Simulation summary

Mg3ZnTeSe3 (P3m1) by r²SCAN+rVV10 -> bulk modulus B 51 GPa
LuZrCo2Si2(100) (P21/m), NM calculation by DFT-PBEsol -> E_vac − EF 2.63 eV
CaGe2O5 (P-1) by DFT (r2SCAN) -> theoretical density 4.85 g/cm³, energy relative to the most stable decomposition products -11 meV/atom, cohesive energy of the solid 5.29 eV per atom [experiment: CaGe2O5 (phase not stated): density = 4.86 g/cm³]
VRhGa2 (Pmmn) by DFT (r2SCAN) -> mean atomic volume 14.0 Å³/atom